{"compound": "Ga2Al3As5", "space_group": "C2", "system": "neutral arsenic-on-aluminum antisite defect (As_Al) (site 2 of 2), 40-atom cell", "method": "PBE0", "remark": "doubtful", "calculated widest gap near the Fermi level [eV]": 1.510}
{"compound": "Ti3In3Al2", "space_group": "P-62m", "method": "AM05", "remark": "doubtful: it includes the strain energy of another functional's geometry", "formation energy [eV/atom]": -0.23}
{"compound": "Sc3Te4 (110) surface", "space_group": "C2/m", "system": "7.8 Å film", "method": "DFT-HSE06", "work function [eV]": 4.03}
{"compound": "La2PdCu3Sn4", "space_group": "C222", "system": "Ga substituting for Sn (site 2 of 3), 1 in 12", "method": "DFT-PBEsol", "density of states within about 0.4 eV of the Fermi level [states/eV per atom]": 0.449}
{"compound": "Sr2Cu3AuSn4", "space_group": "P1", "method": "DFT-PBEsol", "formation energy [eV/atom]": -0.43}
{"compound": "ScZn3AlO6", "space_group": "R3m", "system": "neutral oxygen vacancy (V_O) (site 6 of 6), 33-atom cell, from the pure elements", "method": "optB88-vdW", "remark": "doubtful: it includes the strain energy of another functional's geometry", "formation energy [eV]": 5.99}
{"compound": "LiNbO3-type MgTiO3", "space_group": "R3c", "system": "Sn substituting for Ti, 1 in 8", "method": "DFT-HSE06", "calculated widest gap near the Fermi level [eV]": 5.208, "calculated gap between filled and empty levels [eV]": 5.208, "experiment": "undoped MgTiO3 (geikielite, R-3): band gap 3.7 eV"}
{"compound": "CuSeO4", "space_group": "P-1", "system": "fluorine incorporated on the oxygen sublattice (F_O) (site 2 of 4), 1 in 24", "method": "DFT-HSE06", "remark": "doubtful", "calculated widest gap near the Fermi level [eV]": 2.110}
{"compound": "FeCo2PtNi4", "space_group": "P4mm", "system": "neutral platinum-on-nickel antisite defect (Pt_Ni) (next to 4 Co, 4 Ni and 4 Pt), 32-atom cell", "method": "v2-sregTM", "density of states within about 0.4 eV of the Fermi level [states/eV per atom]": 0.912, "spin polarisation near the Fermi level [%]": -53.88, "net spin moment of the cell [μB]": 36.28, "largest spin moment on one atom [μB]": 2.801}
{"compound": "Y3As2Bi", "space_group": "P-3m1", "method": "SevenNet-0 (machine-learned potential)", "bulk modulus [GPa]": 63}
{"compound": "GaAlSeS", "space_group": "P3m1", "system": "neutral sulfur interstitial (S_i), 36-atom cell, from the pure elements", "method": "r2SCAN+D3(BJ)", "formation energy [eV]": 1.51}
{"compound": "Mo2Ru3Co2", "space_group": "P3m1", "method": "DFT-HSE06", "density of states within about 0.4 eV of the Fermi level [states/eV per atom]": 0.606, "spin polarisation near the Fermi level [%]": -7.52, "largest spin moment on one atom [μB]": 2.255}
{"compound": "MnCoTe2", "space_group": "P-4m2", "system": "two-dimensional structure, 2 layers", "method": "DFT-HSE06", "remark": "doubtful", "ionization energy [eV]": 5.28}
{"compound": "BiSb2GaTe6", "space_group": "P1", "system": "two-dimensional structure, 1 layer", "method": "v2-sregTM", "remark": "doubtful", "electron affinity [eV]": 4.56}
{"compound": "Ba2HfOS3 (010) surface", "space_group": "Immm", "system": "5.0 Å film", "method": "TM", "ionization energy [eV]": 4.70}
{"compound": "Rb2InBiBrCl5", "space_group": "P1", "method": "DFT-PBEsol", "volume [Å³/atom]": 34.9}